Calculated properties

With hybrid DFT (HSE06), we obtain for Pt2Mo-type VNi2 (Immm) (r2SCAN structure, axes a < b < c) a G/A (ballistic) across (001) of 0.686 ×10¹⁵ S/m², a G/A (ballistic) across (100) of 1.48 ×10¹⁵ S/m², a G/A (ballistic) across (010) of 1.14 ×10¹⁵ S/m², a G/A (ballistic) across (110) of 1.38 ×10¹⁵ S/m², a G/A (ballistic) across (101) of 1.43 ×10¹⁵ S/m² and a G/A (ballistic) across (011) of 1.07 ×10¹⁵ S/m².

Calculations on wurtzite Al0.83Sc0.17N alloyed with Ga at 50% of the cation sites (unstressed, one Ga24Al16Sc8N48 SQS, uniform polarity inversion across the flat-layer hexagonal state) with r2SCAN+rVV10 yield a ½ΔP on switching, c-axis component of 126.3 μC cm⁻², a mean anion displacement relative to the cations of 1.210 Å and a path-averaged Z* per anion of -2.98 e.

With ωB97M-V//ωB97X-D3(BJ), we obtain for the gas-phase dissociation n-C5H12⁺ → CH3CH2CHCH2CH3 + H⁺ (parent molecule: pentane) (remark: not checked against measurements) a dissociation energy at 0 K of 7.60 eV.

With DFT (r2SCAN), we obtain for an O atom (bonded to 2 Ga; to 1 In and 2 Ga without the defect; 2.39 Å from the defect) at an O vacancy holding one H (charge +1; as H on metal; the missing O was bonded to 1 In and 2 Ga; nearest metals Ga at 2.1 Å, In at 2.3 Å, Ga at 2.7 Å, Ga at 3.3 Å and In at 3.5 Å) in In-Ga-O in the amorphous phase (In:Ga at. ratio 3:1) (remark: not checked against measurements; a learned potential made the glass; without the cell's charged background, about 0.2 eV higher per unit of positive charge; with the core hole its sign may differ) an O 1s binding energy shift in the initial-state approximation, relative to the O mean in the pristine film of -0.50 eV and an O 1s BE shift (initial state only, same atom, defective minus pristine) of 0.15 eV.

With r2SCAN-D4//ωB97X-D3(BJ), we obtain for gaseous MoO(NH2) (name: amidooxomolybdenum) (remark: the doublet is spin-contaminated, so the true gap may differ much) an electronic energy of the doublet relative to the quartet of 0.51 eV.

With hybrid DFT (HSE06), we obtain for N on O's site in amorphous InGaZnO4 (cooled at 270 K/ps) (at an O site originally bonded to Zn at 1.93 Å, In at 2.06 Å, In at 2.13 Å, Fermi level at the conduction band minimum, against ½N2 and ½O2) (remark: a learned potential made the glass; not checked against measurements, and a related check on crystals missed; one site in one model; includes a lasting rearrangement of the glass) a defect formation energy E^f[X^q] for q = +1 of 5.57 eV.

Calculations on the reaction O-H* + SiH3Cl → O-SiH3* + HCl on amorphous Si2N2O with surface coverages of 1.7 nm⁻² for NH2, 3.4 nm⁻² for OH and 3.4 nm⁻² for NH (surface cell area 1.18 nm²) with optB88-vdW//r2SCAN+rVV10 (remark: not checked against measurements; its edge-sharing tetrahedra may be unusually reactive; one patch of a glass that a learned potential made; the slab has a lower form) yield a ΔE_rxn (separated reactants → adsorbed products) of -0.45 eV, a ΔE, separated reactants → separated products of -0.29 eV and an energy of desorption of the volatile product of 0.16 eV.

With hybrid DFT (HSE06), we obtain for an O vacancy (charge +1; the missing O was bonded to 3 Ga; nearest metals Ga at 1.9 Å, Ga at 2.3 Å, Ga at 2.9 Å, Ga at 3.2 Å and Ga at 3.5 Å) in Ga2O3 in the amorphous state (remark: not checked against measurements; a learned potential made the glass) a ΔE vs. the mean of the q+1 and q−1 charge states (state q never stable if ΔE > 0) of 0.35 eV.